ReAlSi in P4/nmm, (110) surface
functional: DFT (r2SCAN)
surface energy per unit area: 2.39 J/m²

Mg4Te3S in No. 156, (01-11) facet
functional: r²SCAN+rVV10
surface energy per unit area: 0.54 J/m²

δ-germanium disulfide in No. 142, (101) facet
functional: r²SCAN+rVV10
surface energy per unit area: 0.57 J/m²

SmAcBe2O5 in No. 5, (10-1) facet
functional: DFT (r2SCAN)
surface energy per unit area: 1.21 J/m²

CuMnS2 in I-42d, (213) surface
functional: DFT (r2SCAN)
surface energy per unit area: 0.62 J/m²

Na5LiAl2F12 in No. 146, (10-17) facet
functional: DFT (r2SCAN)
surface energy per unit area: 0.56 J/m²

Hf2Ni2Sn in P42/mnm, (112) surface, no spin
functional: DFT (r2SCAN)
surface energy per unit area: 1.91 J/m²

CsInSb4 in No. 5, (001) facet
functional: r²SCAN+rVV10
surface energy per unit area: 0.27 J/m²

Ta4SiAs3 in No. 25, (012) facet
functional: r²SCAN+rVV10
surface energy per unit area: 2.29 J/m²

rhombohedral indium oxide, (11-20) facet
functional: DFT (r2SCAN)
surface energy per unit area: 1.52 J/m²

ScVO4 in P2/c, (010) surface
functional: DFT (r2SCAN)
surface energy per unit area: 0.30 J/m²

full-Heusler Fe2TaGa, (210) facet
functional: DFT (r2SCAN)
surface energy per unit area: 2.43 J/m²

zinc sulfide in No. 205, (211) facet
functional: DFT (r2SCAN)
surface energy per unit area: 0.52 J/m²

Tb2Fe3Al in No. 194, (10-11) facet
functional: DFT (r2SCAN)
surface energy per unit area: 1.53 J/m²

KNaSb2Se2S2 in No. 1, (10-2) facet
functional: r²SCAN+rVV10
surface energy per unit area: 0.26 J/m²

Sc2OSe2 in No. 12, (100) facet
functional: r²SCAN+rVV10
surface energy per unit area: 0.70 J/m²

Co3Be3SiB2 in No. 189, (20-21) facet, spin-restricted
functional: DFT-PBEsol
surface energy per unit area: 1.78 J/m²

Ac2O2Te in No. 139, (001) facet
functional: r²SCAN+rVV10
surface energy per unit area: 0.86 J/m²

KHg in P-1, (010) surface
functional: DFT (r2SCAN)
surface energy per unit area: 0.20 J/m²

LiBe2BO4 in No. 82, (110) facet
functional: DFT (r2SCAN)
surface energy per unit area: 1.43 J/m²

HgZn7Te8 in No. 216, (100) facet
functional: DFT (r2SCAN)
surface energy per unit area: 0.41 J/m²

Nd2NiRh3Ge4 in No. 115, (104) facet, spin-restricted
functional: DFT (r2SCAN)
surface energy per unit area: 1.29 J/m²

zinc silicate-III in No. 62, (011) facet
functional: DFT (r2SCAN)
surface energy per unit area: 0.88 J/m²

L10 FeNi in No. 123, (201) facet
functional: DFT (r2SCAN)
surface energy per unit area: 2.55 J/m²